Simulation summary

When Rh at the Si position in beta-silicon nitride (ground-state configuration in each charge state) is calculated with r2SCAN (remark: not checked against measurements), the relaxation volume for q = -1, E$_{F}$ at the VBM is 9.1 Å^3 and the defect relaxation volume in charge state -1 at E$_{F}$ = E$_{CBM}$ is 6.8 Å^3. We ran r2SCAN on a defect pair of F in an interstitial position and a substitutional As dopant in silicon (Si) (ground-state configuration in each charge state) and found that its V$_{rel}$ (q = 0) is 10.0 Å^3, its strain derivative of the formation energy in charge state 0 under tensile biaxial strain in the (001) plane is -76 meV/%, its rate of change of the formation energy with uniaxial-stress tensile strain along [110], q = 0, lowest value over orientations is -38 meV/% and its maximum ∂E$_{form}$/∂ε over orientations, uniaxial tension along [110] with lateral relaxation, charge state 0 is -34 meV/%. When a vacancy of O next to a vacancy of O in monoclinic HfO2 (space group P21/c) (in its lowest form at each charge) is calculated with r2SCAN (remark: not checked against measurements), the V$_{rel}$ (q = 0) is -2.5 Å^3, the strain derivative of the formation energy in charge state 0 under tensile biaxial strain in the (001) plane is -7 meV/% and the ∂E$_{form}$/∂ε for [100] uniaxial loading with free lateral relaxation, tensile strain positive, charge 0 is 4 meV/%. When N in an interstitial position in cubic boron arsenide (space group F$\bar{4}$3m) (in the energetically most favorable arrangement on its migration route) is calculated with r2SCAN (remark: a rival form or path lies close; not checked against measurements), the relaxation volume for q = -1, E$_{F}$ at the VBM is 12.1 Å^3 and the defect relaxation volume in charge state -1 at E$_{F}$ = E$_{CBM}$ is 13.2 Å^3. When Cu at the Ni position in fluorite-type nickel disilicide is calculated with RPBE (remark: not checked against measurements), the relaxation volume ΔV$_{rel}$ is 5.5 Å^3, the dE_f/dε for biaxial strain in the (001) plane, tension positive is -28 meV/% and the dE_f/dε (uniaxial stress ∥ [100], tensile ε > 0) is -8 meV/%. When a substitutional Ir dopant in copper (Cu) is calculated with RPBE (remark: the same calculation in PBEsol missed its lab check), the relaxation volume ΔV$_{rel}$ is 3.0 Å^3, the dE_f/dε for biaxial strain in the (111) plane, tension positive is -30 meV/% and the dE_f/dε (uniaxial stress ∥ [100], tensile ε > 0) is -4 meV/%. We ran DD-r2SCAN on Cl on C's site next to interstitial F in 4H-SiC (space group P63mc) (in its lowest form at each charge) (remark: not checked against measurements) and found that its V$_{rel}$ (q = 0) is 19.9 Å^3, its strain derivative of the formation energy in charge state 0 under tensile biaxial strain in the (001) plane is -526 meV/%, its rate of change of the formation energy with uniaxial-stress tensile strain along [100], q = 0, lowest value over orientations is -247 meV/% and its maximum ∂E$_{form}$/∂ε over orientations, uniaxial tension along [100] with lateral relaxation, charge state 0 is -171 meV/%. We ran r2SCAN on Pt at the Al position in aluminum nitride (AlN) (ground-state configuration in each charge state) (remark: not checked against measurements) and found that its relaxation volume for q = +1, E$_{F}$ at the VBM is 6.1 Å^3, its defect relaxation volume in charge state +1 at E$_{F}$ = E$_{CBM}$ is 12.8 Å^3, its change in formation energy per unit tensile biaxial strain in the (001) plane for charge state +1 with the Fermi level at the valence band maximum is -121 meV/% and its strain sensitivity of the charged-state formation energy at the VBM, q = +1, uniaxial tensile stress along [100], signed per unit tensile strain is -43 meV/%. When interstitial B in TiN (space group Fm-3m) (another low site, B next to 4 N, 1.84 Å from the nearest ideal N site) is calculated with r2SCAN (remark: rough, from a coarse k-mesh), the relaxation volume ΔV$_{rel}$ is 8.7 Å^3. When C on O's site in alpha-Al2O3 (space group R-3c) (in its lowest form at each charge) is calculated with HSE06 (remark: not checked against measurements), the relaxation volume for q = -1, E$_{F}$ at the VBM is 7.0 Å^3 and the defect relaxation volume in charge state -1 at E$_{F}$ = E$_{CBM}$ is -1.3 Å^3. When the N self-interstitial in gallium nitride (GaN) (ground-state configuration in each charge state) is calculated with r2SCAN (remark: not checked against measurements), the V$_{rel}$ (q = 0) is 12.1 Å^3, the strain derivative of the formation energy in charge state 0 under tensile biaxial strain in the (001) plane is -283 meV/%, the rate of change of the formation energy with uniaxial-stress tensile strain along [100], q = 0, lowest value over orientations is -127 meV/% and the maximum ∂E$_{form}$/∂ε over orientations, uniaxial tension along [100] with lateral relaxation, charge state 0 is -32 meV/%. When a defect pair of a substitutional N dopant and a substitutional N dopant in carbon (C) (space group Fd$\bar{3}$m) (ground-state configuration in each charge state) is calculated with HSE06, the relaxation volume for q = +1, E$_{F}$ at the VBM is 0.9 Å^3, the defect relaxation volume in charge state +1 at E$_{F}$ = E$_{CBM}$ is 1.7 Å^3, the change in formation energy per unit tensile biaxial strain in the (001) plane for charge state +1 with the Fermi level at the valence band maximum is -45 meV/%, the dE_f/dε for uniaxial stress ∥ [110] (ε > 0 in tension, q = +1, E$_{F}$ = E$_{VBM}$, min. over orientations) is -106 meV/% and the maximum strain derivative of the defect formation energy over orientations, uniaxial tension along [110], charge state +1, Fermi level at the VBM is 62 meV/%. We ran RPBE on C on Si's site in C54 TiSi2 (space group Fddd) (remark: not checked against measurements) and found that its relaxation volume ΔV$_{rel}$ is -6.9 Å^3, its dE_f/dε for biaxial strain in the (001) plane, tension positive is 66 meV/% and its dE_f/dε (uniaxial stress ∥ [100], tensile ε > 0) is 18 meV/%. We ran r2SCAN on off-center Cl on the Al site in Al$_{2}$Lu (space group Fd$\bar{3}$m) and found that its defect relaxation volume (192-site supercell) is 10.0 Å^3, its minimum interatomic distance between the defect atom and Al is 2.45 Å and its displacement of the Cl defect atom from its site center is 0.93 Å. When off-center Nb on Co's site in CoSi2 (space group Fm-3m) is calculated with r2SCAN, the defect relaxation volume (192-site supercell) is 12.8 Å^3, the minimum interatomic distance between the defect atom and Si is 2.42 Å, the displacement of the Nb defect atom from its site center is 0.87 Å and the Bader charge of the Nb defect atom is 0.68 e. We ran r2SCAN on an Al-on-Zr antisite defect in Zr$_{4}$Al$_{3}$ (space group P6/mmm) (Zr 2e site) and found that its defect relaxation volume (189-site supercell) is -6.1 Å^3, its minimum interatomic distance between the defect atom and Zr is 2.63 Å and its Bader charge of the Al defect atom is -0.34 e. We ran HSE06 on a Ga vacancy in gallium arsenide (GaAs) (ground-state configuration in each charge state) and found that its relaxation volume for q = -1, E$_{F}$ at the VBM is -11.7 Å^3, its defect relaxation volume in charge state -1 at E$_{F}$ = E$_{CBM}$ is -30.4 Å^3, its biaxial strain coefficient of the defect formation energy ((001) plane, tensile positive), lowest value over all orientations, charge state -1, Fermi energy at the valence-band edge is 31 meV/%, its (dE_f/dε_∥)_max over orientations, (001) biaxial strain, tension positive, q = -1, E$_{F}$ = E$_{VBM}$ is 75 meV/%, its dE_f/dε for uniaxial stress ∥ [110] (ε > 0 in tension, q = -1, E$_{F}$ = E$_{VBM}$, min. over orientations) is -10 meV/% and its maximum strain derivative of the defect formation energy over orientations, uniaxial tension along [110], charge state -1, Fermi level at the VBM is 40 meV/%. When interstitial O in bixbyite In2O3 (space group Ia-3) (in its lowest form at each charge) is calculated with DD-r2SCAN (remark: not checked against measurements), the relaxation volume for q = +1, E$_{F}$ at the VBM is 9.3 Å^3 and the defect relaxation volume in charge state +1 at E$_{F}$ = E$_{CBM}$ is 15.0 Å^3. We ran r2SCAN on Au on Sc's site in L12 Al3Sc (space group Pm-3m) (remark: not checked against measurements) and found that its relaxation volume ΔV$_{rel}$ is 3.1 Å^3, its minimum dE_f/dε over defect orientations for biaxial tensile strain in the (001) plane is -37 meV/%, its biaxial strain coefficient of the defect formation energy ((001) plane, tensile positive), highest value over all orientations is -11 meV/%, its minimum ∂E$_{form}$/∂ε over orientations, uniaxial tension along [100] with lateral relaxation is -26 meV/% and its strain derivative of the defect formation energy for uniaxial stress along [100] (tensile strain positive), maximum over defect orientations is -5 meV/%. When Ta on Ga's site in β-Ga2O3 (space group C2/m) (in its lowest form at each charge) is calculated with HSE06 (remark: not checked against measurements), the relaxation volume for q = +1, E$_{F}$ at the VBM is 6.4 Å^3 and the defect relaxation volume in charge state +1 at E$_{F}$ = E$_{CBM}$ is 13.9 Å^3. We ran DD-r2SCAN on Ge at the Y position in cubic yttria (ground-state configuration in each charge state) (remark: not checked against measurements) and found that its relaxation volume for q = +1, E$_{F}$ at the VBM is -10.6 Å^3, its defect relaxation volume in charge state +1 at E$_{F}$ = E$_{CBM}$ is -5.9 Å^3, its biaxial strain coefficient of the defect formation energy ((001) plane, tensile positive), lowest value over all orientations, charge state +1, Fermi energy at the valence-band edge is 67 meV/%, its (dE_f/dε_∥)_max over orientations, (001) biaxial strain, tension positive, q = +1, E$_{F}$ = E$_{VBM}$ is 124 meV/%, its dE_f/dε for uniaxial stress ∥ [110] (ε > 0 in tension, q = +1, E$_{F}$ = E$_{VBM}$, min. over orientations) is -5 meV/% and its maximum strain derivative of the defect formation energy over orientations, uniaxial tension along [110], charge state +1, Fermi level at the VBM is 59 meV/%. We ran r2SCAN on a defect pair of Sn at the Ga position and N at the O position in IGZO (InGaZnO$_{4}$) (space group P2/m) (ordered cation distribution, stable (not metastable) configuration for each charge state) (remark: not checked against measurements) and found that its relaxation volume for q = +1, E$_{F}$ at the VBM is 11.3 Å^3 and its defect relaxation volume in charge state +1 at E$_{F}$ = E$_{CBM}$ is 14.5 Å^3. When the vacancy in ruthenium (Ru) (space group P6$_{3}$/mmc) is calculated with r2SCAN, the defect relaxation volume (96-site supercell) is -4.1 Å^3 and the vibrational part of the entropy of formation, ΔS$_{vib}$^f is 2.9 k_B. We ran r2SCAN on the Re–vacancy pair in rhodium metal (Rh) (in the energetically most favorable arrangement on its migration route) (remark: a rival form or path lies close; the same calculation in PBEsol missed its lab check) and found that its relaxation volume ΔV$_{rel}$ is -4.2 Å^3.